{"formula": "Ag₃Au₃GaIn₂Y₃", "sg": "Imm2", "xc": "DFT-PBEsol", "average distance between Ga and its 8 nearest neighbours [angstrom]": 2.857}
{"formula": "Ag₃Au₃Ga₂InY₃", "sg": "Imm2", "xc": "DFT-PBEsol", "average distance between Ga and its 8 nearest neighbours [angstrom]": 2.900}